{"formula": "glassy 67.4ZrO2–22.1HfO2–10.5Y2O3 (mol%)", "xc": "r2SCAN+rVV10", "remark": "a learned potential made the glass", "density (d) [g/cm^3]": 6.279, "E [GPa]": 127, "average cation coordination number": 6.46, "average distance between bonded atoms [Å]": 2.157, "formation energy relative to the pure elements [eV per atom]": -3.72}
{"formula": "a-Fe67B16Si12Ta5", "xc": "r2SCAN", "remark": "a learned potential made the glass", "density (d) [g/cm^3]": 7.752, "mean coordination number (MCN)": 12.0, "average distance between bonded atoms [Å]": 2.506, "formation energy relative to the pure elements [eV per atom]": -0.0536}
{"formula": "glassy 58.8SiO2–28.2MgO–13P2O5 (mol%)", "xc": "r2SCAN", "remark": "a learned potential made the glass", "ε(0)": 4.75}
{"formula": "glassy Si0.64Al0.31Ca0.05O0.584N0.807", "xc": "r2SCAN with HSE06's shift", "remark": "a learned potential made the glass", "calculated Eg (Tauc) [eV]": 4.99, "optical constant n at 633 nm": 1.848}
{"formula": "glassy 57.1TiO2–14.9Ta2O5–4.2Nb2O5–23.8TeO2 (mol%)", "xc": "r2SCAN with HSE06's shift", "remark": "a learned potential made the glass", "calculated Eg (Tauc) [eV]": 3.90, "optical constant n at 633 nm": 2.275}
{"formula": "amorphous Ti89Si11 oxide", "xc": "r2SCAN with HSE06's shift", "remark": "a learned potential made the glass", "calculated Eg (Tauc) [eV]": 4.05, "optical constant n at 633 nm": 2.295}
{"formula": "amorphous C53Si31O10H6 at 2.655 g/cm³", "xc": "r2SCAN+rVV10", "remark": "a learned potential made the glass", "E [GPa]": 217, "average distance between bonded atoms [Å]": 1.762, "formation energy relative to the pure elements [eV per atom]": -0.0778, "hydrostatic pressure [GPa]": 2.5}
{"formula": "glassy 42.9Al2O3–57.1SiO2 (mol%)", "xc": "r2SCAN with HSE06's shift", "remark": "a learned potential made the glass", "calculated Eg (Tauc) [eV]": 6.11, "optical constant n at 633 nm": 1.578}
{"formula": "glassy 43.9Al2O3–48.9HfO2–7.2SiO2 (mol%)", "xc": "r2SCAN", "remark": "a learned potential made the glass", "ε(0)": 12.0}
{"formula": "glassy Sb11Te59Se30", "xc": "r2SCAN with HSE06's shift", "remark": "a learned potential made the glass", "optical constant n at 1550 nm": 4.454}
{"formula": "glassy Ge34Te66", "xc": "r2SCAN with HSE06's shift", "remark": "a learned potential made the glass", "optical constant n at 1550 nm": 4.679}
{"formula": "a-Fe66B14Ga12Ti8", "xc": "r2SCAN", "remark": "a learned potential made the glass", "density (d) [g/cm^3]": 7.182, "mean coordination number (MCN)": 12.1, "average distance between bonded atoms [Å]": 2.546, "formation energy relative to the pure elements [eV per atom]": -0.0310}
{"formula": "a-Zr74Ir26", "xc": "r2SCAN", "remark": "a learned potential made the glass", "density (d) [g/cm^3]": 9.332, "mean coordination number (MCN)": 12.4, "average distance between bonded atoms [Å]": 3.104, "formation energy relative to the pure elements [eV per atom]": -0.483}
{"formula": "glassy As7Sn7Se86", "xc": "r2SCAN with HSE06's shift", "remark": "a learned potential made the glass; this method failed a lab check: Tauc gap, between like materials", "calculated Eg (Tauc) [eV]": 1.38}
{"formula": "amorphous Ti63La37 oxide", "xc": "r2SCAN with HSE06's shift", "remark": "a learned potential made the glass", "calculated Eg (Tauc) [eV]": 4.30, "optical constant n at 633 nm": 2.221}
{"formula": "glassy Ge25Sb25Te26Se24", "xc": "r2SCAN+D3", "remark": "a learned potential made the glass", "energy of formation (E_form) [eV per atom]": -0.0414}